Computed values

Compound, Symmetry, System, Method, Remark, Result, expt.
TiSi2C3, P3m1, -1.5% biaxial strain in the (0001) plane, GLLB-SC, -, m_h* (harmonic average over directions) 0.864 m₀, -
ordered Ge0.25Si0.75O2, P2/m, "(001) biaxial strain, ε = +2%", DFT-PBE, -, m_h* (harmonic average over directions) 1.329 m₀; energy relative to the unstrained structure 10.14 meV atom⁻¹; average of the two in-plane principal stresses (tension taken as positive) 9.861 GPa, -
Li2HOCl, Pnma, -, DFT-PBEsol, doubtful, m_h* (harmonic average over directions) 3.980 m₀, -
PbTiO2S, P4mm, -, DFT-PBE, -, m_h* (harmonic average over directions) 0.518 m₀, -
CdSnO2, P4mm, -, DFT (LDA), -, m_h* (harmonic average over directions) 0.640 m₀, -
HfSeO5, Pnma, -, DFT-PBE, doubtful, m_h* (harmonic average over directions) 1.726 m₀, -
ordered Sn0.5Ge0.5N, Ima2, "(001) biaxial strain, ε = -1%", DFT-PBE, -, m_h* (harmonic average over directions) 0.627 m₀; energy relative to the unstrained structure 2.167 meV atom⁻¹; average of the two in-plane principal stresses (tension taken as positive) -2.305 GPa, -
NaLiSO4, P63, -, DFT-r2SCAN, -, m_h* (harmonic average over directions) 3.178 m₀, -
ordered In1.25Ga0.75O3, P1, "+2% (001) biaxial strain, out-of-plane dimension fixed", DFT-PBE, doubtful, m_h* (harmonic average over directions) 3.140 m₀; energy relative to the unstrained structure 9.350 meV atom⁻¹, -
K2NiF4-type Sr2MnO4, -, -, DFT-r2SCAN, -, m_h* (harmonic average over directions) 2.244 m₀; largest on-site spin moment 2.732 μ_B, "ordered moment = 2.42 μB (K2NiF4 type, for Mn, along c, neutron diffraction)"
W4S7Te, P3m1, +3% uniaxial strain along [11-20], GFN1-xTB (tight binding), doubtful, m_h* (harmonic average over directions) 0.686 m₀, -
Janus SnSSe, P3m1, "(0001) biaxial strain, ε = -0.75%", PBE+D3(BJ), doubtful, m_h* (harmonic average over directions) 0.599 m₀, -
Ag5SbS4, Cmc21, "+2% (010) biaxial strain, out-of-plane dimension fixed", DFT-PBEsol, -, m_h* (harmonic average over directions) 1.176 m₀; energy relative to the unstrained structure 4.623 meV atom⁻¹; average of the two in-plane principal stresses (tension taken as positive) 1.832 GPa, -
CrI2, -, freestanding sheet, DFT-PBE, doubtful, m_h* (harmonic average over directions) 0.705 m₀, -
monoclinic HfO2, P21/c, "+2.4% biaxial strain in the (001) plane, other dimensions held", DFT-PBE, -, m_h* (harmonic average over directions) 2.301 m₀, -
LiI, P63mc, -2.25% biaxial strain in the (0001) plane, DFT-PBEsol, -, m_h* (harmonic average over directions) 0.880 m₀; energy relative to the unstrained structure 2.434 meV atom⁻¹; average of the two in-plane principal stresses (tension taken as positive) -0.561 GPa, -
Ge2HfTiO6, P4/mmm, at the lattice parameters of Sn2HfTiO6, PBEsol+U, doubtful, m_h* (harmonic average over directions) 1.606 m₀, -
Li3Ag5O4, C2/m, -, DFT-r2SCAN, -, m_h* (harmonic average over directions) 0.907 m₀; G_VRH 10.84 GPa; modulus of elasticity (Hill average) 30.44 GPa; Poisson's ratio from the Hill-averaged bulk and shear moduli 0.404; isotropic aggregate V_P 3.387 km s⁻¹, -
GeSe, -, "freestanding sheet, at the lattice parameters of GeS", DFT-PBE, -, m_h* (harmonic average over directions) 0.182 m₀, -
ordered WS1.25Se0.75, P3m1, -, DFT (LDA), -, m_h* (harmonic average over directions) 0.799 m₀, -
ordered MoS1.25Se0.75, P3m1, "(0001) biaxial strain, ε = -1%", PBE+D3(BJ), -, m_h* (harmonic average over directions) 1.067 m₀; energy relative to the unstrained structure 2.992 meV atom⁻¹; average of the two in-plane principal stresses (tension taken as positive) -2.683 GPa, -
ScAlO3, R3, -1.5% biaxial strain in the (0001) plane, DFT (LDA), doubtful, m_h* (harmonic average over directions) 3.283 m₀, -
TiO2, P42/mnm, at the lattice parameters of SnO2, DFT-r2SCAN, -, m_h* (harmonic average over directions) 2.319 m₀, "unstrained TiO2 (anatase, I41/amd): hole mass = 0.8 m_e (298 K)"
cubic SrTiO3, -, -, rSCAN, doubtful, m_h* (harmonic average over directions) 1.173 m₀, -
ordered WS0.5Se1.5, Pmn21, "-2.25% (001) biaxial strain, out-of-plane dimension fixed", PBE+D3(BJ), -, m_h* (harmonic average over directions) 0.890 m₀; energy relative to the unstrained structure 16.48 meV atom⁻¹; average of the two in-plane principal stresses (tension taken as positive) -6.280 GPa, -
BaCu2O2, I41/amd, "(100) biaxial strain, ε = -3%", DFT-PBE, -, m_h* (harmonic average over directions) 0.847 m₀; energy relative to the unstrained structure 15.35 meV atom⁻¹, -
Ag5FBr4, I4/mmm, -, GFN1-xTB (tight binding), doubtful, m_h* (harmonic average over directions) 1.976 m₀, -
BaSrSnZrO6, Pmmm, -, DFT-r2SCAN, doubtful, m_h* (harmonic average over directions) 1.211 m₀, -
cubic PbTiO3, -, -, DFT-PBE, -, m_h* (harmonic average over directions) 0.450 m₀, -
HfMoO5, Pm, "+1.5% (001) biaxial strain, out-of-plane dimension fixed", DFT-PBEsol, -, m_h* (harmonic average over directions) 2.046 m₀; energy relative to the unstrained structure 5.563 meV atom⁻¹; average of the two in-plane principal stresses (tension taken as positive) 4.756 GPa, -
Cs2SnI6, Fm-3m, -1.5% uniaxial strain along [111], TPSS, doubtful, m_h* (harmonic average over directions) 0.997 m₀, -
GeZrO4, P21/m, -, DFT-PBE, doubtful, m_h* (harmonic average over directions) 2.939 m₀, -